{"compound": "MgPtGa", "space_group": "P-6m2, hexagonal", "method": "MACE-MPA-0 (machine-learned potential)", "energy relative to the I4mm phase [meV/atom]": -56.55}